Simulation summary

formula, symmetry, system, functional, remark, result
MnBaN3, #63, "(100) surface, 6.2 Å thick layer", hybrid DFT (HSE06), "doubtful: the cells may differ in a second way, such as a distortion that only some of them made, so their differences needn't come from the stated change", total magnetic moment per atom 0.23 μB per atom
CuCo7, #225, "neutral missing copper atom, simulation box of 32 atoms", DFT (r2SCAN), doubtful, total magnetic moment per cell 52.21 μ_B
NbGeAs, #129, "neutral niobium-on-germanium antisite defect, vs. pure elements, 24 atoms/cell", DFT (PBEsol), -, formation energy 2.51 eV
Sr2TiRuO6, Fm-3m, "K substituting for Sr, 1 in 8", PBEsol+DMFT, -, maximum long-time d-shell magnetic moment in the paramagnetic phase 1.681 μ_B; largest instantaneous d-electron local moment 2.115 μ_B
SrGeF, -, "film with its surfaces parallel to the (11-20) planes, thickness: approx. 8 Å, indexing: ordered cell, substitution: Sn for outermost Ge", hybrid DFT (HSE06), -, IP 3.75 eV
ordered In0.5Ga0.5Sb, #26, "lead at the indium position, 1 out of 8", DFT-LDA, doubtful: it includes the strain energy of another functional's geometry, substitutional energy 0.87 eV
GaAl5Se6, #8, -, r2SCAN+D3(BJ), -, volume 24.8 Å³ per atom
Nb2Ta, #139, "(001) surface, 4.9 Å thick layer", HISS+SOC, -, DOS within ~0.2 eV of E_F 0.643 states/eV per atom
TaRuCoZn, F-43m, -, DFT (PBEsol), -, DOS within ~0.4 eV of E_F 0.279 states/eV per atom
PtSnGe, #216, "neutral germanium-on-tin antisite defect, vs. pure elements, 24 atoms/cell", DFT (r2SCAN), -, formation energy 0.28 eV
CoFeCaC2, #119, "(100) surface, 6.8 Å thick layer", r2SCAN+rVV10, -, IP 4.40 eV
Rh4Ir5, #139, "(001) surface, 7.6 Å thick layer", DFT (r2SCAN), -, γ_surf 3.02 J/m^2